Formula	Space group	Functional	Result
C$_{22}$H$_{28}$N$_2$NiO$_{10}$	P$\bar{1}$, No. 2	r²SCAN+rVV10	average atomic basin volume of nitrogen from Bader analysis 12.9 Å³; average atomic basin volume of hydrogen from Bader analysis 4.8 Å³; average atomic basin volume of nickel from Bader analysis 9.2 Å³; average atomic basin volume of carbon from Bader analysis 9.8 Å³; average atomic basin volume of oxygen from Bader analysis 16.4 Å³
C$_{12}$H$_8$F$_{12}$I$_2$N$_2$	P$\bar{1}$, No. 2	r²SCAN+rVV10	average atomic basin volume of carbon from Bader analysis 6.6 Å³; average atomic basin volume of hydrogen from Bader analysis 6.3 Å³; average atomic basin volume of nitrogen from Bader analysis 22.0 Å³; average atomic basin volume of iodine from Bader analysis 44.5 Å³; average atomic basin volume of fluorine from Bader analysis 14.5 Å³
La2PdZn4Si3	P-4m2	r²SCAN	average atomic basin volume of lanthanum from Bader analysis 21.8 Å³; average atomic basin volume of palladium from Bader analysis 20.6 Å³; average atomic basin volume of zinc from Bader analysis 15.0 Å³; average atomic basin volume of silicon from Bader analysis 20.8 Å³
TiNi3-type ThPd$_3$	P6$_3$/mmc, No. 194	r²SCAN	average atomic basin volume of thorium from Bader analysis 19.2 Å³; average atomic basin volume of palladium from Bader analysis 18.3 Å³
ZnAuF$_6$	R$\bar{3}$, No. 148	r²SCAN	average atomic basin volume of zinc from Bader analysis 8.4 Å³; average atomic basin volume of gold from Bader analysis 13.1 Å³; average atomic basin volume of fluorine from Bader analysis 13.6 Å³
KHg2Br5	P21/m	r²SCAN+rVV10	average atomic basin volume of potassium from Bader analysis 24.6 Å³; average atomic basin volume of mercury from Bader analysis 25.0 Å³; average atomic basin volume of bromine from Bader analysis 37.2 Å³
C$_{18}$H$_{18}$ClNO	P$\bar{1}$, No. 2	r²SCAN+rVV10	average atomic basin volume of carbon from Bader analysis 10.2 Å³; average atomic basin volume of hydrogen from Bader analysis 6.2 Å³; average atomic basin volume of oxygen from Bader analysis 16.3 Å³; average atomic basin volume of nitrogen from Bader analysis 13.7 Å³; average atomic basin volume of chlorine from Bader analysis 30.2 Å³
Ba$_5$PdAu	C2/c, No. 15	r²SCAN	average atomic basin volume of barium from Bader analysis 50.0 Å³; average atomic basin volume of palladium from Bader analysis 47.1 Å³; average atomic basin volume of gold from Bader analysis 57.3 Å³
PrZnGa	P6$_3$/mmc, No. 194	r²SCAN	average atomic basin volume of praseodymium from Bader analysis 22.2 Å³; average atomic basin volume of zinc from Bader analysis 20.1 Å³; average atomic basin volume of gallium from Bader analysis 25.0 Å³
Sr$_2$ZrTiO$_6$	P4mm, No. 99	r²SCAN	average atomic basin volume of strontium from Bader analysis 16.6 Å³; average atomic basin volume of zirconium from Bader analysis 9.6 Å³; average atomic basin volume of titanium from Bader analysis 6.9 Å³; average atomic basin volume of oxygen from Bader analysis 13.7 Å³
Ag$_6$Ga	R$\bar{3}$m, No. 166	r²SCAN	average atomic basin volume of silver from Bader analysis 17.4 Å³; average atomic basin volume of gallium from Bader analysis 15.7 Å³
Sr$_4$CaYCu$_4$Co$_2$O$_{14}$	C2/m, No. 12	r²SCAN+U	average atomic basin volume of strontium from Bader analysis 16.2 Å³; average atomic basin volume of calcium from Bader analysis 10.9 Å³; average atomic basin volume of yttrium from Bader analysis 11.8 Å³; average atomic basin volume of copper from Bader analysis 9.7 Å³; average atomic basin volume of cobalt from Bader analysis 10.7 Å³; average atomic basin volume of oxygen from Bader analysis 13.4 Å³
K$_3$PuSe$_4$	P2/c, No. 13	r²SCAN+rVV10	average atomic basin volume of potassium from Bader analysis 22.1 Å³; average atomic basin volume of plutonium from Bader analysis 20.0 Å³; average atomic basin volume of selenium from Bader analysis 41.6 Å³
CuZnIn$_2$	Amm2, No. 38	r²SCAN	average atomic basin volume of copper from Bader analysis 16.1 Å³; average atomic basin volume of zinc from Bader analysis 16.2 Å³; average atomic basin volume of indium from Bader analysis 21.6 Å³
La$_4$CoAl	F$\bar{4}$3m, No. 216	r²SCAN	average atomic basin volume of lanthanum from Bader analysis 28.6 Å³; average atomic basin volume of cobalt from Bader analysis 24.1 Å³; average atomic basin volume of aluminum from Bader analysis 29.2 Å³
Er$_2$RhSi$_3$	P6$_3$/mmc, No. 194	r²SCAN	average atomic basin volume of erbium from Bader analysis 15.4 Å³; average atomic basin volume of rhodium from Bader analysis 22.6 Å³; average atomic basin volume of silicon from Bader analysis 19.1 Å³